DFT results

Within PW6B95-D3(BJ)//ωB97X-D3(BJ), the reactant adduct in the vapor-phase ligand-exchange step WCl5 + SiH2I2 → WCl4I + SiH2ClI (in the doublet electronic state) (remark: not checked against measurements; strong spin-orbit coupling is left out) is found to have an enthalpy at 298 K relative to the separated reactants of -24.6 kJ/mol.

the post-reaction complex of the ligand exchange Rh(CH2CHCH2)(CO)2 + SiH2Cl2 → RhCl(CO)2 + SiH2ClCH2CHCH2 in the gas phase (singlet spin state) was studied in PBE0-D3(BJ)//ωB97X-D3(BJ) (remark: not checked against measurements), where its enthalpy at 298 K relative to the separated reactants equals -5.9 kJ/mol.

Within PW6B95-D3(BJ)//ωB97X-D3(BJ), the product complex for the gas-phase silylation reaction MoO2F2 + SiHCl3 → MoO2(SiCl3)F + HF (singlet spin state) (remark: not checked against measurements) is found to have an enthalpy at 298 K relative to the separated reactants of 82.3 kJ/mol.

Within PBE0-D3(BJ)//ωB97X-D3(BJ), an intermediate species in the vapor-phase ligand exchange of NbF5 with TiCl4 producing NbClF4 and TiCl3F (S = 0, new bonds formed and old bonds not yet broken) (remark: not checked against measurements) is found to have an enthalpy at 298 K relative to the separated reactants of -28.1 kJ/mol.

the reactant-complex minimum on the gas-phase potential energy surface for the silylation CoCl2 + SiH4 → Co(SiH3)Cl + HCl (spin-3/2 state) was studied in PW6B95-D3(BJ)//ωB97X-D3(BJ) (remark: not checked against measurements), where its enthalpy at 298 K relative to the separated reactants equals -28.1 kJ/mol.

Within r2SCAN-D4//ωB97X-D3(BJ) (ωB97X-V for some structures), an intermediate species in the vapor-phase ligand exchange of MoOF4 with Al(CH3)3 producing MoO(CH3)F3 and Al(CH3)2F (S = 0, new bonds formed and old bonds not yet broken) (remark: not checked against measurements) is found to have an enthalpy at 298 K relative to the separated reactants of -72.3 kJ/mol.

Within ωB97M-V//ωB97X-D3(BJ), an intermediate species in the vapor-phase ligand exchange of TiBr4 with Al(C2H5)3 producing Ti(C2H5)Br3 and Al(C2H5)2Br (S = 0, new bonds formed and old bonds not yet broken) (remark: not checked against measurements) is found to have an enthalpy at 298 K relative to the separated reactants of -43.5 kJ/mol.

the precursor complex in the gas-phase ligand metathesis of RhCl(CO)2 with SiH3N(CH3)2 yielding Rh(N(CH3)2)(CO)2 and SiH3Cl (singlet spin state) was studied in PW6B95-D3(BJ)//ωB97X-D3(BJ) (remark: not checked against measurements), where its enthalpy at 298 K relative to the separated reactants equals -129.7 kJ/mol.

the reactant complex of the gas-phase reaction MoCl5 + Si(OH)(OSiH3)3 → Mo(OSi(OSiH3)3)Cl4 + HCl (doublet; second reactant: a molecular model of a lone silanol; surface modeled: silica) was studied in ωB97M-V//ωB97X-D3(BJ) (remark: not checked against measurements), where its enthalpy at 298 K relative to the separated reactants equals -72.0 kJ/mol.

the post-reaction complex of the ligand exchange Zn(CH3)2 + BH3 → ZnH(CH3) + BH2CH3 in the gas phase (singlet spin state) was studied in PW6B95-D3(BJ)//ωB97X-D3(BJ) (remark: not checked against measurements), where its enthalpy at 298 K relative to the separated reactants equals -137.6 kJ/mol.

the product adduct of Si(NH2)(OCH3)2(CH2CH2CH3) and Si(NH2)3(OCH3) resulting from the gas-phase reaction between Si(OCH3)3(CH2CH2CH3) and Si(NH2)4 (singlet; second reactant: a molecular model of an amino group; surface modeled: silicon nitride) was studied in r2SCAN-D4//ωB97X-D3(BJ) (remark: not checked against measurements), where its enthalpy at 298 K relative to the separated reactants equals -35.3 kJ/mol.

an intermediate species in the vapor-phase ligand exchange of Rh(CH2CHCH2)(CO)2 with Al(CH3)3 producing Rh(CH3)(CO)2 and Al(CH2CHCH2)(CH3)2 (S = 0, new bonds formed and old bonds not yet broken) was studied in r2SCAN-D4//ωB97X-D3(BJ) (remark: not checked against measurements), where its enthalpy at 298 K relative to the separated reactants equals -12.4 kJ/mol.

an intermediate of the gas-phase ligand exchange Al(CH3CH(CH3)O)(CH3)2 + AlCl3 → Al(CH3CH(CH3)O)(CH3)Cl + Al(CH3)Cl2 (S = 0, new bonds formed and old bonds not yet broken) was studied in r2SCAN-D4//ωB97X-D3(BJ) (remark: not checked against measurements), where its enthalpy at 298 K relative to the separated reactants equals -121.3 kJ/mol.

the reactant complex of the gas-phase protolysis WO2Cl2 + HCOOH → WO2(HCOO)Cl + HCl (singlet) was studied in PBE0-D3(BJ)//ωB97X-D3(BJ) (remark: not checked against measurements), where its enthalpy at 298 K relative to the separated reactants equals -61.5 kJ/mol.

Within ωB97M-V//ωB97X-D3(BJ), the reactant adduct in the vapor-phase ligand-exchange step MoO2F2 + AlH(CH3)2 → MoH(O)2F + Al(CH3)2F (singlet spin state) (remark: not checked against measurements) is found to have an enthalpy at 298 K relative to the separated reactants of -132.4 kJ/mol.

Within ωB97M-V//ωB97X-D3(BJ), the reactant adduct in the vapor-phase ligand-exchange step IrF6 + AlCl3 → IrClF5 + AlCl2F (spin-3/2 state) (remark: not checked against measurements; strong spin-orbit coupling is left out) is found to have an enthalpy at 298 K relative to the separated reactants of -126.9 kJ/mol.

Within ωB97M-V//ωB97X-D3(BJ), the reactant adduct in the vapor-phase ligand-exchange step RuF5 + Zn(C2H5)2 → Ru(C2H5)F4 + Zn(C2H5)F (spin-3/2 state) (remark: not checked against measurements; spin-contaminated) is found to have an enthalpy at 298 K relative to the separated reactants of -201.2 kJ/mol.

the reactant complex of the gas-phase oxidative addition RhCp + SiH2Cl2 → RhH(SiHCl2)Cp (triplet state) was studied in r2SCAN-D4//ωB97X-D3(BJ) (remark: not checked against measurements), where its enthalpy at 298 K relative to the separated reactants equals -103.3 kJ/mol.

the reactant adduct in the vapor-phase ligand-exchange step AlF3 + SiH2I2 → AlF2I + SiH2FI (singlet spin state) was studied in r2SCAN-D4//ωB97X-D3(BJ) (remark: not checked against measurements), where its enthalpy at 298 K relative to the separated reactants equals -57.9 kJ/mol.

Within r2SCAN-D4//ωB97X-D3(BJ), an intermediate species in the vapor-phase ligand exchange of AlH(CH3)2 with Al(C2H5)3 producing AlH(C2H5)(CH3) and Al(C2H5)2(CH3) (S = 0, new bonds formed and old bonds not yet broken) (remark: not checked against measurements) is found to have an enthalpy at 298 K relative to the separated reactants of -100.4 kJ/mol.

Within PW6B95-D3(BJ)//ωB97X-D3(BJ), the reactant complex (RC) of the protolysis SiH2Cl2(g) + HN(CH3)2(g) → SiHCl2N(CH3)2(g) + H2(g) (singlet spin state) (remark: not checked against measurements) is found to have an enthalpy at 298 K relative to the separated reactants of -34.8 kJ/mol.

the reactant complex of the gas-phase protolysis GaF3 + HI → GaF2I + HF (singlet) was studied in PBE0-D3(BJ)//ωB97X-D3(BJ) (remark: not checked against measurements), where its enthalpy at 298 K relative to the separated reactants equals -46.8 kJ/mol.

Within PBE0-D3(BJ)//ωB97X-D3(BJ) (ωB97X-V for some structures), the reactant complex of the gas-phase oxidative addition CoCp(CO) + SiH2Cl2 → Co(SiH2Cl)CpCl(CO) (triplet state) (remark: not checked against measurements) is found to have an enthalpy at 298 K relative to the separated reactants of -14.6 kJ/mol.

Within r2SCAN-D4//ωB97X-D3(BJ), the precursor complex in the gas-phase ligand metathesis of ScCl3 with SiH3N(CH3)2 yielding Sc(N(CH3)2)Cl2 and SiH3Cl (singlet spin state) (remark: not checked against measurements) is found to have an enthalpy at 298 K relative to the separated reactants of -148.9 kJ/mol.